amorphous SiO2 with 4.1 OH per nm², reaction O-H* + Mo(C6H6)2 → O-Mo(C6H6)(C6H6·H)* at a full inhibitor layer of acetic acid (bound by AcOH + OH* → C2H3O2* + H2O; 3.4 per nm²), less one molecule per cell,, 1.45 nm² cell, gas at 10 Pa by transition-state theory on rev-vdW-DF2//r2SCAN+rVV10 (remark: not checked against measurements; a spectator ligand has slipped on or left its metal; a structure isn't fully relaxed; an unconfirmed saddle; one patch of a glass that a learned potential made; the product can fall back, so it assumes a further step that takes 1 s; the slab has a lower form; with estimated vibrations) → log10 of net reaction events per site per second at 150 °C, disregarding competing reactions -21.2, log10 of net reaction events per site per second at 250 °C, disregarding competing reactions -19.8, log10 of net reaction events per site per second at 350 °C, disregarding competing reactions -18.9
beta-Si3N4 (0001) with 6.0 OH and 6.0 NH groups per nm², reaction O-[C4H12NSi]* + HfCl4 → O-HfCl3* + [C4H12NSi]Cl at a full inhibitor layer of bis(dimethylamino)dimethylsilane (bound by SiMe2(NMe2)2 + H* → SiC4H12N* + C2H7N; 2.0 per nm²), cell footprint 1.50 nm², gas pressure set to 10 Pa by transition-state theory on r2SCAN+rVV10 (remark: not checked against measurements; the slab has a lower form; with estimated vibrations) → log10 of net reaction events per site per second at 150 °C, disregarding competing reactions -20.0, log10 of net reaction events per site per second at 250 °C, disregarding competing reactions -16.4, log10 of net reaction events per site per second at 350 °C, disregarding competing reactions -14.0
clean ruthenium (0001) surface, reaction [C4H9S]* + SiH3(NiPr2) → NiPr2* + [C4H9S]SiH3 (SiH3(NiPr2) = (diisopropylamino)silane) at a full inhibitor layer of butanethiol (bound by BuSH → C4H9S* + ½ H2; 5.7 per nm²), cell footprint 1.57 nm², gas pressure set to 10 Pa by transition-state theory on rev-vdW-DF2//r2SCAN+rVV10 (remark: not checked against measurements; from a constrained structure, not a true saddle; the final products' energy is unknown; with estimated vibrations) → log10 of net reaction events per site per second at 150 °C, disregarding competing reactions -76.6, log10 of net reaction events per site per second at 250 °C, disregarding competing reactions -62.2, log10 of net reaction events per site per second at 350 °C, disregarding competing reactions -52.3
clean tungsten (110) surface, reaction Hf(NEtMe)4 → C12H31HfN4* + H* (by C-H scission; Hf(NEtMe)4 = tetrakis(ethylmethylamido)hafnium) at a full inhibitor layer of ethanol (bound by EtOH → C2H5O* + ½ H2; 6.7 per nm²), less one molecule per cell,, cell footprint 1.48 nm², gas pressure set to 10 Pa by transition-state theory on rev-vdW-DF2//r2SCAN+rVV10 (remark: not checked against measurements; assumes that the H is carried off; the reference layer relaxed to a lower form; with estimated vibrations) → log10 of net reaction events per site per second at 150 °C, disregarding competing reactions -20.4, log10 of net reaction events per site per second at 250 °C, disregarding competing reactions -17.9, log10 of net reaction events per site per second at 350 °C, disregarding competing reactions -16.2
non-crystalline HfO2 with 6.7 surface OH groups per square nanometer, reaction butanal → butanal* (bound by its C and its O), cell footprint 1.19 nm², gas pressure set to 10 Pa by transition-state theory on ωB97M-V//r2SCAN+rVV10 (remark: r2SCAN+rVV10 missed its lab check on sticking probabilities; one patch of a glass that a learned potential made; the product can fall back, so it assumes a further step that takes 1 s; with estimated vibrations) → log10 of net reaction events per site per second at 150 °C, disregarding competing reactions -4.3, log10 of net reaction events per site per second at 250 °C, disregarding competing reactions -5.5, log10 of net reaction events per site per second at 350 °C, disregarding competing reactions -6.8, log10 of net reaction events per site per second at 450 °C, disregarding competing reactions -7.7
amorphous Al2O3 with 7.2 OH per nm², reaction O-H* + MoO2Cl2 → O-MoO2Cl* + HCl at a full inhibitor layer of acetylacetone (enol) (bound by Hacac + OH* → C5H7O2* + H2O; 3.6 per nm²), less one molecule per cell,, 1.11 nm² cell, gas at 10 Pa by transition-state theory on r2SCAN+rVV10 (remark: not checked against measurements; from a constrained structure, not a true saddle; one patch of a glass that a learned potential made; the slab has a lower form; the top may be a constrained point on the way into the layer; with estimated vibrations) → log10 of net reaction events per site per second at 250 °C, disregarding competing reactions 0.1, log10 of net reaction events per site per second at 400 °C, disregarding competing reactions 0.0, log10 of net reaction events per site per second at 550 °C, disregarding competing reactions 0.0